Calculated properties

Task: estimate the optB88-vdW//rev-vdW-DF2 result for the reaction MoH2(EtCp)2* → MoH(EtCp)2* + H* on Mo(110) (remark: the same calculation in rev-vdW-DF2 missed its lab check; it probably has a faster way to split).
Answer: reaction barrier measured from the adsorbed reactant 0.16 eV and apparent activation barrier, referenced to the gas-phase reactant -4.43 eV

Q: What does r2SCAN+rVV10 give for the etch step *ReCl3 + *Cl → ReCl4(g) (the Re is an adatom, and takes Cl from the terrace) on Re(0001) with a terrace Cl coverage of 5.7 nm⁻² (surface area of 1.05 nm² per cell) (remark: not checked against measurements; the open-shell product is less sure)?
A: The reaction energy including product desorption is 4.59 eV, the energy to desorb the gaseous product is 4.60 eV and the desorption energy of the gaseous product from its lowest adsorbed form found is 4.98 eV.

Task: estimate the HSE06 on r2SCAN geometries result for an O atom (bonded to 1 In, 1 Ga and 1 Zn at 1.86 to 2.16 Å) in amorphous InGaZnO4 (non-defective cell, melt-quench realization 7) (remark: such values missed their lab check; a learned potential made the glass; the sign means little, as η is near 1).
Answer: C_Q (e²qQ/h) of ¹⁷O -4.44 MHz

Task: estimate the scalar-relativistic r2SCAN result for a two-atom system of uncharged Co and Rh in free space (lowest-energy spin-unrestricted solution found).
Answer: excess of α over β electrons at an interatomic distance of 0.3 Å 2, excess of α over β electrons at an interatomic distance of 0.35 Å 2, excess of α over β electrons at an interatomic distance of 0.4 Å 2, excess of α over β electrons at an interatomic distance of 0.45 Å 2, excess of α over β electrons at an interatomic distance of 0.5 Å 2 and excess of α over β electrons at an interatomic distance of 0.6 Å 2

Q: What does r2SCAN+rVV10 give for the reaction O-Zr(C5H5)(NMe2)2* + NH3 → O-Zr(C5H5)(NH2)(NMe2)* + HNMe2 (co-reactant's ligand exchange; following O-H* + ZrCp(NMe2)3 → O-Zr(C5H5)(NMe2)2* + HNMe2; the grafted Zr is bonded to one O of the surface) on α-cristobalite SiO2(101) surface with a single-silanol density of 4.9 nm⁻² (A = 1.63 nm² per surface cell) (remark: not checked against measurements; other bonds change too)?
A: The reaction energy ΔE, separated reactants → separated products is 0.23 eV, the product-complex energy relative to the separated reactants (products adsorbed, not yet desorbed) is -0.46 eV and the desorption energy of the volatile product is 0.68 eV.

Task: estimate the DFT (r2SCAN) result for a Zn atom (neighbours O at 1.85, 1.87 and 1.91 Å; nearest metal In at 3.01 Å; 2.28 Å from the defect) at an O vacancy (charge +2; the missing O was bonded to 1 In, 1 Ga and 2 Zn; nearest metals Zn at 2.3 Å, Zn at 2.3 Å, Ga at 2.9 Å, Ga at 3.2 Å and In at 3.7 Å) in In-Ga-Zn oxide (amorphous, 4:2:3 metal atomic ratio) (remark: such values missed their lab check; a learned potential made the glass; includes a lasting rearrangement of the glass).
Answer: zinc-67 quadrupolar coupling C_Q 59.6 MHz and η (EFG) 0.21

Q: What does LDA on r2SCAN+rVV10 geometries give for an unsupported ultrathin film of rutile-phase TiO2 (P42/mnm) consisting of 6 cation planes parallel to (100) (double-sided adsorption, 1 NH3 per side per (2×2) cell of 54 Å²) (remark: not checked against measurements; these methods wrongly put other TiO2 phases below rutile)?
A: The excess energy over bulk rutile (space group P42/mnm) and isolated NH3 at 0 K is 163.9 meV per cation.

Task: estimate the PBE0-D3(BJ) on r2SCAN+rVV10 geometries result for the reaction Si-O + HF → Si-F + H-O of one molecule with one Si-O bond in borosilicate glass with an atomic ratio B:Si = 4:15 (modeled as Si30B8O72) (for one representative 1.63 Å Si–O bond, attacked Si coordinated by 4 O, leaving O by 2 Si, Si–O–Si angle 124°) (remark: barely checked against measurements; the glass is a bond-switching model; probably about 0.2 eV too low, to judge by coupled cluster on molecules; the highest of 2 saddles).
Answer: saddle-point energy (isolated molecule + pristine glass taken as zero) 1.06 eV and ETS − E(lowest state of the molecule beside the bond) 1.42 eV

Task: estimate the r2SCAN+rVV10 result for rutile TiO2 with 2 Ga for Ti and 1 O vacancy in 8 formula units (lowest arrangement found, stress-free, space group P1, the ideal rutile cell's axes a ≤ b) (remark: not checked against measurements; functionals disagree on whether it's polar; the cell is polar, so this may be a frozen ferroelectric's response; undoped rutile TiO2 comes out much too soft; includes local shifts around the defects).
Answer: ionic dipole moment per unit volume from formal charges 11.9 μC/cm2

Q: What does PBE0-D3(BJ) on r2SCAN+rVV10 geometries give for the reaction Si-C + NH3 → Si-NH2 + H-C of one molecule with one Si-C bond in CH2-bridged OSG (SiCOH) with CH2 at 25% of the bridging sites (modeled as Si32C16O48H32) (scission of a representative 1.87 Å bond, with 2 O and 2 C around the attacked silicon and 2 H and 2 Si around the leaving carbon, whose other bonds lie 108°, 108° and 120° from it) (remark: not checked against measurements; the glass is a bond-switching model)?
A: The ΔE(free molecule + empty glass → pre-reaction complex) is -0.24 eV.

Q: What does B3LYP-D4/C-PCM give for the first transition state for Si-O bond cleavage by F⁻ in the SiO2 cluster model Si(OH)3-OSi(OH)3 in water (6 further explicit waters, etchant at 1 mol/L, associative path; at this point: Si-F forms)?
A: The distance between the central Si and the leaving O is 1.626 Å, the absolute value of the imaginary frequency is 173 cm^-1, the length of the partially formed Si-F bond is 2.158 Å and the angle between the forming bond and the leaving-group bond is 84 deg.

Task: estimate the PBE0-D3(BJ)//ωB97X-D3(BJ) result for the gas-phase pre-insertion complex of SiH(CH3)3 and SiH2 leading to CH3SiH2SiH(CH3)CH3 (spin multiplicity 1) (remark: not checked against measurements).
Answer: enthalpy minus the summed enthalpies of the isolated reactants, all at 298 K -85.7 kJ/mol

Task: estimate the r2SCAN-D4//ωB97X-D3(BJ) result for gaseous Ge(OH)(dmamp) (name: (1-dimethylamino-2-methyl-2-propoxo)(hydroxo)germanium) (remark: not checked against measurements; the ion is at best metastable; a dipole-bound anion wouldn't show in this basis).
Answer: adiabatic electron affinity (anion optimises to a rearranged structure) -0.20 eV

Q: What does collision theory for hard spheres 5 Å across give for the bimolecular gas-phase insertion step SiH2 + Pt(CH3)2(CO)2 → Pt(SiH2CH3)(CH3)(CO)2 (remark: not checked against measurements; no saddle was found, and the real rate may be far lower; may be far slower at low pressure)?
A: The log10 of an upper limit on the rate constant (cm³ molecule⁻¹ s⁻¹) at 100 °C in the high-pressure limit is -9.4, the log10 of an upper limit on the rate constant (cm³ molecule⁻¹ s⁻¹) at 200 °C in the high-pressure limit is -9.3, the log10 of an upper limit on the rate constant (cm³ molecule⁻¹ s⁻¹) at 300 °C in the high-pressure limit is -9.3 and the log10 of an upper limit on the rate constant (cm³ molecule⁻¹ s⁻¹) at 400 °C in the high-pressure limit is -9.2.

Task: estimate the ωB97M-V/SMD//B3LYP-D4 with no outer waters result for [MoO2(H3SiO4)2(OH)]⁻ in aqueous solution (trigonal bipyramidal, singlet, ligand bound by 2 O, protonated at O ×6; ligand, in any protonation state: silicate).
Answer: highest occupied MO energy -10.619 eV, LUMO level (possibly a diffuse orbital) -0.134 eV, gas-to-solution transfer energy (continuum solvent model) -308.2 kJ/mol and μ about the COM 10.73 D

Q: What does PBE0-D3(BJ)//ωB97X-D3(BJ) give for the gas-phase dissociation AsH2(OSiMe3) → AsH(OSiMe3) + H (remark: not checked against measurements)?
A: The bond dissociation energy at 0 K is 2.82 eV.